K2Cu3AlTe4 [C222], interstitial H by r²SCAN, against HSE06's band edges -> defect's donor level, below the conduction-band bottom 1.25 eV, defect's acceptor level, above the valence-band top 0.66 eV, defect's deepest level, from the nearer band edge 0.66 eV, formation energy of interstitial H⁺ at the valence-band top 1.16 eV
BeAl2O4 (beryllium aluminum oxide) [#62], interstitial Na atom by r²SCAN, against HSE06's band edges -> defect's donor level, below the conduction-band bottom 1.13 eV, defect's deepest level, from the nearer band edge 1.13 eV
HfGeO4 [I41/a], interstitial Ag by r²SCAN, against HSE06's band edges -> defect's donor level, below the conduction-band bottom 1.72 eV, defect's acceptor level, above the valence-band top 4.49 eV, defect's deepest level, from the nearer band edge 1.78 eV
ThSiO4 [P21/c], interstitial Cu by r²SCAN, against HSE06's band edges -> defect's donor level, below the conduction-band bottom 1.72 eV, defect's acceptor level, above the valence-band top 5.19 eV, defect's deepest level, from the nearer band edge 2.10 eV
BeSiN2 (beryllium silicon nitride) [#29], interstitial Cu atom by r²SCAN, against HSE06's band edges -> defect's donor level, below the conduction-band bottom 0.66 eV, defect's deepest level, from the nearer band edge 2.04 eV, defect's acceptor level, above the valence-band top 5.37 eV
AlBe2CuS4 [#7], Ni at the Cu position by r²SCAN, against HSE06's band edges -> defect's donor level, below the conduction-band bottom 2.97 eV, defect's deepest level, from the nearer band edge 1.36 eV, defect's acceptor level, above the valence-band top 2.59 eV, defect's classical barrier to capture 5.12 eV, peak energy of the acceptor's emission 2.33 eV
AgCu2TaTe2S2 [Cmm2], interstitial H by r²SCAN, against HSE06's band edges -> defect's donor level, below the conduction-band bottom 1.20 eV, defect's acceptor level, above the valence-band top 0.97 eV, defect's deepest level, from the nearer band edge 0.90 eV, formation energy of interstitial H⁺ at the valence-band top 1.32 eV
PdS2 [Pbca], interstitial H by r²SCAN+rVV10, against HSE06's band edges -> defect's donor level, below the conduction-band bottom 0.48 eV, defect's acceptor level, above the valence-band top 0.75 eV, defect's deepest level, from the nearer band edge 0.48 eV, formation energy of interstitial H⁺ at the valence-band top 0.76 eV
W3SeS5 [#9], interstitial H atom by r²SCAN+rVV10, against HSE06's band edges -> defect's donor level, below the conduction-band bottom 0.41 eV, defect's acceptor level, above the valence-band top 1.14 eV, defect's deepest level, from the nearer band edge 0.41 eV, formation energy of interstitial H⁺ at the valence-band top 1.39 eV
SiI2 (silicon diiodide) [#176], interstitial H atom by r²SCAN+rVV10, against HSE06's band edges -> defect's donor level, below the conduction-band bottom 1.26 eV, defect's acceptor level, above the valence-band top 1.21 eV, defect's deepest level, from the nearer band edge 0.65 eV
In6S7 (hexaindium heptasulfide) [#11], interstitial H atom by r²SCAN, against HSE06's band edges -> defect's donor level, below the conduction-band bottom 0.12 eV, defect's deepest level, from the nearer band edge 0.12 eV, formation energy of interstitial H⁺ at the valence-band top 0.94 eV
Al2ZnGeAs4 [#121], interstitial H atom by r²SCAN+rVV10, against HSE06's band edges -> defect's donor level, below the conduction-band bottom 0.67 eV, defect's acceptor level, above the valence-band top 0.94 eV, defect's deepest level, from the nearer band edge 0.67 eV, formation energy of interstitial H⁺ at the valence-band top 1.00 eV
NaNbO2 [P63/mmc], interstitial H by r²SCAN, against HSE06's band edges -> defect's donor level, below the conduction-band bottom 0.92 eV, defect's acceptor level, above the valence-band top 1.62 eV, defect's deepest level, from the nearer band edge 0.92 eV
CaTb2S4 [I-42d], interstitial H by r²SCAN, against HSE06's band edges (remark: 4f levels left out) -> defect's donor level, below the conduction-band bottom 0.95 eV, defect's deepest level, from the nearer band edge 0.95 eV, defect's acceptor level, above the valence-band top 2.11 eV
BeGeAs2 [#92], interstitial H atom by r²SCAN, against HSE06's band edges -> defect's donor level, below the conduction-band bottom 0.28 eV, defect's deepest level, from the nearer band edge 0.28 eV, defect's acceptor level, above the valence-band top 0.68 eV, formation energy of interstitial H⁺ at the valence-band top 1.25 eV
cubic Sc2O3 [Ia-3], interstitial Cl by r²SCAN, against HSE06's band edges -> defect's donor level, below the conduction-band bottom 3.88 eV, defect's deepest level, from the nearer band edge 1.81 eV, defect's acceptor level, above the valence-band top 1.81 eV
Lu2Ge2O7 (lutetium digermanate) [#12], interstitial Cu atom by r²SCAN, against HSE06's band edges -> defect's donor level, below the conduction-band bottom 1.46 eV, defect's deepest level, from the nearer band edge 2.12 eV, defect's acceptor level, above the valence-band top 4.29 eV
BeZnCuSi4BN8 [#31], Fe at the B position by r²SCAN, against HSE06's band edges -> defect's donor level, below the conduction-band bottom 3.97 eV, defect's acceptor level, above the valence-band top 2.31 eV, defect's deepest level, from the nearer band edge 2.22 eV
SnBa3S [#62], interstitial H atom by r²SCAN+rVV10, against HSE06's band edges -> defect's donor level, below the conduction-band bottom 0.73 eV, defect's acceptor level, above the valence-band top 0.34 eV, defect's deepest level, from the nearer band edge 0.34 eV, formation energy of interstitial H⁺ at the valence-band top 0.24 eV
ZnMg4O5 [#12], interstitial F atom by r²SCAN, against HSE06's band edges -> defect's donor level, below the conduction-band bottom 2.72 eV, defect's acceptor level, above the valence-band top 2.68 eV, defect's deepest level, from the nearer band edge 2.68 eV
LuAlO3 [Pnma], Si on Al's site by r²SCAN, against HSE06's band edges -> defect's donor level, below the conduction-band bottom 1.14 eV, defect's acceptor level, above the valence-band top 6.62 eV, defect's deepest level, from the nearer band edge 1.14 eV
Zn2MgS3 [#36], Cu at the Zn position by r²SCAN, against HSE06's band edges -> defect's donor level, below the conduction-band bottom 3.43 eV, defect's deepest level, from the nearer band edge 1.41 eV, height of Cu's acceptor level above the valence-band top 1.41 eV
famatinite Ga3InAs4, interstitial H atom by r²SCAN+rVV10, against HSE06's band edges -> defect's donor level, below the conduction-band bottom 0.31 eV, defect's acceptor level, above the valence-band top 0.76 eV, defect's deepest level, from the nearer band edge 0.31 eV, formation energy of interstitial H⁺ at the valence-band top 1.42 eV
GaZn10LiGe8Se16S12 [#5], As at the Se position by r²SCAN+rVV10, against HSE06's band edges -> defect's donor level, below the conduction-band bottom 2.14 eV, defect's acceptor level, above the valence-band top 1.31 eV, defect's deepest level, from the nearer band edge 1.31 eV, peak energy of the acceptor's emission 0.96 eV, defect's classical barrier to capture 0.49 eV
BeB2O4 [R-3], interstitial Ag by r²SCAN, against HSE06's band edges -> defect's donor level, below the conduction-band bottom 2.56 eV, defect's acceptor level, above the valence-band top 7.05 eV, defect's deepest level, from the nearer band edge 2.56 eV
chalcopyrite BeCN2, interstitial Cu atom by r²SCAN, against HSE06's band edges -> defect's donor level, below the conduction-band bottom 1.16 eV, defect's acceptor level, above the valence-band top 4.02 eV, defect's deepest level, from the nearer band edge 1.48 eV
ZnMg3Te4 [#121], interstitial H atom by r²SCAN, against HSE06's band edges -> defect's donor level, below the conduction-band bottom 1.57 eV, defect's acceptor level, above the valence-band top 1.37 eV, defect's deepest level, from the nearer band edge 1.37 eV, formation energy of interstitial H⁺ at the valence-band top 0.64 eV
Mg2GeSe3 [P-3m1], interstitial H by r²SCAN, against HSE06's band edges -> defect's donor level, below the conduction-band bottom 0.64 eV, defect's acceptor level, above the valence-band top 0.83 eV, defect's deepest level, from the nearer band edge 0.64 eV, formation energy of interstitial H⁺ at the valence-band top 1.33 eV
Li2ZnSiSe2S2 [Pmn21], P on S's site by r²SCAN, against HSE06's band edges -> defect's donor level, below the conduction-band bottom 2.61 eV, dopant acceptor level above the valence-band top 1.79 eV, defect's deepest level, from the nearer band edge 1.79 eV
Pd3Tl2S4 [#69], interstitial H atom by r²SCAN, against HSE06's band edges -> defect's donor level, below the conduction-band bottom 0.08 eV, defect's deepest level, from the nearer band edge 0.08 eV, formation energy of interstitial H⁺ at the valence-band top, from H2 gas 0.27 eV
hexagonal zinc(II) sulfide, P at the S position by r²SCAN, against HSE06's band edges -> defect's donor level, below the conduction-band bottom 3.23 eV, defect's acceptor level, above the valence-band top 0.95 eV, defect's deepest level, from the nearer band edge 0.95 eV, peak energy of the acceptor's emission 2.24 eV, defect's classical barrier to capture 5.02 eV
AlGaCuAgTe4 [#82], interstitial H atom by r²SCAN, against HSE06's band edges -> defect's donor level, below the conduction-band bottom 0.74 eV, defect's acceptor level, above the valence-band top 0.73 eV, defect's deepest level, from the nearer band edge 0.73 eV, formation energy of interstitial H⁺ at the valence-band top 1.23 eV